crystal & space group & method & energy per atom referenced to the Pm3̄ atomic arrangement [meV per atom] \\
\hline
RaRbF₆ & P3, #143 & r2SCAN+SOC & -118.5 \\